Computed values

| Crystal | Symmetry | System | Method | Remark | Result |
|---|---|---|---|---|---|
| MgCdI4 | R-3m | Al substituting for Cd, 1 in 4 | HSE06+D3(BJ) | doubtful: the k-mesh, or the interpolation on it, may be too coarse | theoretical energy separation between the highest filled and lowest empty states 0.000 eV; net spin magnetic moment per cell 0.500 Bohr magnetons; largest local magnetic moment (spin contribution) 0.148 Bohr magnetons |
| tavorite LiCoSO<sub>4</sub>F | - | Bi substituting for Co (Bi<sub>Co</sub>) (site 1 of 2), 1 of 4 replaced | LDA | - | theoretical energy separation between the highest filled and lowest empty states 0.000 eV |
| In4Ga2As3Sb3 | P3m1 | Pb substituting for In (site 4 of 4), 1 in 12 | LDA | - | theoretical energy separation between the highest filled and lowest empty states 0.000 eV |
| trigonal RbAgPtF<sub>6</sub> (rubidium silver platinum fluoride) | P312 | O substituting for F (O<sub>F</sub>), 16.7% O-doped | DD-r²SCANH | - | theoretical energy separation between the highest filled and lowest empty states 5.578 eV; net spin magnetic moment per cell 1 Bohr magnetons; largest local magnetic moment (spin contribution) 0.613 Bohr magnetons |
| monoclinic Sr<sub>2</sub>CrNbO<sub>6</sub> (strontium chromium niobium oxide) | C2/m | N substituting for O (N<sub>O</sub>) (5-fold site), 1 of 18 replaced | HSE06 | not the ground state | theoretical energy separation between the highest filled and lowest empty states 1.366 eV; net spin magnetic moment per cell 8 Bohr magnetons; largest local magnetic moment (spin contribution) 2.786 Bohr magnetons |
| orthorhombic ordered InP<sub>0.625</sub>As<sub>0.25</sub>Sb<sub>0.125</sub> | Amm2 | neutral Sb-on-In antisite (Sb<sub>In</sub>) (site 2 of 4), periodic cell with 32 atoms | HSE06 | - | theoretical energy separation between the highest filled and lowest empty states 0.000 eV |
| LiNbO2 | P63/mmc | Cd substituting for Nb, 1 in 8 | r2SCAN | - | theoretical energy separation between the highest filled and lowest empty states 0.000 eV |
| orthorhombic C<sub>3</sub>N | Cmmm | neutral N-site vacancy (V<sub>N</sub>), periodic cell with 32 atoms | r²SCAN+D3(BJ) | - | theoretical energy separation between the highest filled and lowest empty states 0.037 eV |
| triclinic PbSnS<sub>2</sub> (lead tin sulfide) | P-1 | Sb substituting for Sn (Sb<sub>Sn</sub>), 1 of 8 replaced | HSE06 | - | theoretical energy separation between the highest filled and lowest empty states 0.000 eV |
| triclinic In<sub>7</sub>Al<sub>28</sub>As<sub>12</sub>S<sub>2</sub>Sb<sub>21</sub> | P1 | middle dopant–dopant configuration | rev-vdW-DF2 | - | theoretical energy separation between the highest filled and lowest empty states 0.000 eV |
| BaCa2P2 | P-3m1 | neutral P vacancy, 45-atom cell | mBEEF | - | theoretical energy separation between the highest filled and lowest empty states 0.000 eV |
| diamond cubic Si | Fd-3m | substitutional Ir dopant (Ir<sub>Si</sub>), 1 of 54 replaced | PBEsol | doubtful: the moment doesn't fit the electron count, so bands are partly filled on this k-mesh | theoretical energy separation between the highest filled and lowest empty states 0.000 eV |
| rhombohedral ordered Sb<sub>2</sub>S<sub>1.5</sub>Se<sub>0.5</sub>Te | R3m | I substituting for S (I<sub>S</sub>) (site 2 of 3), 16.7% I-doped | PBEsol0 | - | theoretical energy separation between the highest filled and lowest empty states 0.000 eV; largest local magnetic moment (spin contribution) 0.184 Bohr magnetons |
| orthorhombic GaAl<sub>2</sub>As<sub>2</sub>Sb | Imm2 | neutral As-site vacancy (V<sub>As</sub>), periodic cell with 30 atoms | r²SCAN+D3(BJ)-ATM | - | theoretical energy separation between the highest filled and lowest empty states 0.000 eV |
| cubic LaCu<sub>4</sub>In intermetallic | F-43m | K substituting for La (K<sub>La</sub>), 1 of 4 replaced | r2SCAN | - | theoretical energy separation between the highest filled and lowest empty states 0.000 eV |
| orthorhombic CrAl intermetallic | Pnma | - | BLYP | - | theoretical energy separation between the highest filled and lowest empty states 0.000 eV |